First-principles data

Within ωB97X-D3(BJ), gaseous CoHF⁻ (triplet, anion of: fluorohydridocobalt) is found to have a ZPE correction of 0.185 eV. Within r²SCAN+rVV10, a free-standing (101) film of 8 cation layers cut from polar orthorhombic (Pca21) HfO2 (polar axis c, with 2 × (O replaced by 2 F) on each face per 36 Å² cell) (remark: not checked against measurements; it may have no barrier to the lower form; only metastable) is found to have an average bond distance in metal layer 1 counting from the positively polarised surface of 2.027 Å, an average bond distance in metal layer 2 counting from the positively polarised surface of 2.119 Å, an average bond distance in metal layer 3 counting from the positively polarised surface of 2.116 Å, an average bond distance in metal layer 4 counting from the positively polarised surface of 2.122 Å, an average bond distance in metal layer 5 counting from the positively polarised surface of 2.115 Å and an average bond distance in metal layer 6 counting from the positively polarised surface of 2.110 Å. Within DFT (r2SCAN), Si (Fd-3m) with In on 0.463% of the Si sites (2.3×10²⁰ cm⁻³) (periodic array of neutral dopants, at the undoped r2SCAN lattice, site symmetry -43m) (remark: not checked against measurements) is found to have a mean In nearest-neighbour bond length of 2.523 Å, a displacement Δr of In relative to the host lattice site of 0.00 Å and an average bond length of the replaced host atom before doping of 2.357 Å. Within DFT (r2SCAN), (111) cleavage with Zr replacing Al atoms at the fracture plane in Al in Fm-3m (Γ_Zr = 3.63 nm⁻² (1 per 4 primitive 2D cells), cell charge q = 0, cleaved between atomic planes spaced by 2.30 Å) (remark: this method missed its lab check) is found to have a change in relaxed work of separation per Zr atom (bulk-to-surface segregation energy, negative if embrittling) of 0.19 eV and a change in relaxed work of separation ΔW_sep/W_sep,0 relative to the pure crystal of 5.9 %. Within DFT (r2SCAN), a H interstitial defect next to the N self-interstitial in GaN (charge 0, C1 symmetry, local vibrational mode: the highest of 8, mainly a stretch of N-H) is found to have a Δω_harm (H→D at the defect) of -883.2 1/cm, a harmonic frequency ratio r = ω(H)/ω(D) for deuterium substitution of the defect's hydrogen of 1.370 and a harmonic ¹⁴N → ¹⁵N isotope shift for an N atom 1.02 Å from the defect H atom of -6.8 1/cm. Rh(111) with adsorbed cyclo-C(CH₃)CHC(CH₃)OSiO was studied in RPBE//rev-vdW-DF2 (remark: the same calculation in rev-vdW-DF2 missed its lab check), where its energy of formation from CH₄(g), H₂O(g), SiH₄(g) and H₂(g) equals 4.33 eV. Within ωB97M(2)//PBE0-D3(BJ), the gas-phase reaction Ni(CH2CHCH2)Cp → Ni + cyclo[CH(CH2CHCH2)CHCHCHCH] (remark: the same calculation in ωB97M-V missed its lab check on main-group barriers; the saddle lies below the separated products; the products need a change of spin) is found to have a one-step enthalpy of activation, 298 K of 151.2 kJ mol⁻¹. The band of the B-F stretch of F bonded to B and Ru (one mode per cell) at the reacting site before the step F* + BF2* → BF3 (earlier: BF3 dissociates at its bond to F) on bare Ru(0001) (1.0 nm² cell) was studied in rev-vdW-DF2 (remark: not checked against measurements), where its IR band intensity per simulation cell (electric field along the surface normal) equals 44 km/mol. Within a collision-limit estimate on r²SCAN-D4//PBE0-D3(BJ) with Lindemann falloff, the gas-phase reaction RuOF2 → RuOF + F (remark: not checked against measurements; a ground state's spin is unsure) is found to have a common logarithm of an upper bound to k in s⁻¹ at 300 °C, N₂ bath gas at 100 Pa of -26.9. Zr-site Mo in baddeleyite (ZrO₂) (total magnetic moment 2 μB for q = 0 and 3 μB for q = -1) was studied in HISS (remark: from an extrapolated curve; such barriers missed their lab check, and real ones can be far lower), where its E_b,n (classical, CC diagram, q = 0 before capture) equals 0.02 eV. Within hybrid DFT (HSE06), Cl on O's site in amorphous In-Ga-Zn oxide (In:Ga:Zn = 1:2:1) (remark: a learned potential made the glass; not checked against measurements; some of its traps are shallow in r2SCAN, and may ionise in a larger cell) is found to have a std. dev. of the charge-state transition level ε(+1/-1) over sites of 0.35 eV. A Zr atom (in C6H18N3Zr; bonded to 3 N, and to 3 O of the surface) of the adsorbed product of the step O-H* + Zr(NMe2)4 → O-Zr(NMe2)3* + HNMe2 on hydroxylated α-Al2O3(0001), with 15.3 bridging OH per nm² (coverage 0.73 per nm²) was studied in r²SCAN ΔSCF on r²SCAN+rVV10 geometries (remark: its lab check passed, but had no case like this; its calibration, in a metal, may not carry over; the product may have lower forms; less sure for a transition metal in a compound), where its Zr 3d5/2 binding energy (referenced to the vacuum level of the adsorbate-free surface, calibrated to one measured line) equals 184.56 eV. Within hybrid DFT (HSE06), Si-site Pt in α-quartz SiO₂ in P3₂21 (total magnetic moment 1 μB for q = -3 and 0 μB for q = -4) (remark: one charge is never the lowest (negative U); an unsure charge correction; such energies were too low in their lab check) is found to have a vertical photoionization energy for electron emission from charge state -4 of 2.07 eV and a photon energy of vertical emission on hole capture at charge -4, if radiative of 5.75 eV. Interstitial Cu in zinc-blende BP in F-43m (charge +1, no free-carrier scattering, 1e20 defects/cm³) was studied in PBEsol (partly with r²SCAN force constants) + T-matrix and Boltzmann transport (remark: the same calculation in r2SCAN missed its lab check on dopants that give free carriers), where its mean phonon scattering rate at 1.5 THz due solely to defect-induced IFC changes equals 0.035 ns⁻¹, its mean phonon scattering rate at 2 THz due solely to defect-induced IFC changes equals 0.12 ns⁻¹, its mean phonon scattering rate at 3 THz due solely to defect-induced IFC changes equals 0.65 ns⁻¹, its mean phonon scattering rate at 4 THz due solely to defect-induced IFC changes equals 2.5 ns⁻¹, its mean phonon scattering rate at 6 THz due solely to defect-induced IFC changes equals 25 ns⁻¹ and its mean phonon scattering rate at 8 THz due solely to defect-induced IFC changes equals 45 ns⁻¹. Within DFT (r2SCAN), an added magnesium atom in densified amorphous SiO₂ (average of the lowest-energy sites of the cells) (remark: not checked against measurements; the glass is a bond-switching model) is found to have a charge-state transition level (0/2+) referenced to the VBM of 3.67 eV. the fcc Cu(111) / Pnma Ru2Si(010) junction (bottom-to-top order, 20:3 surface-cell match, maximum strain 1.8%, 2° twist between close-packed rows of successive crystals) was studied in LAK + Landauer transport (remark: the same calculation in r2SCAN missed its lab check on sharp joins of pure metals; an idealized interface), where its areal resistance equals 1.18 fΩ m², its electron reflection coefficient R (mean), bottom Cu side incidence equals 60.4 %, its mean electron reflection probability for incidence from the upper Ru₂Si equals 43.6 % and its G/A (Landauer) equals 0.4416 ×10¹⁵ S/m².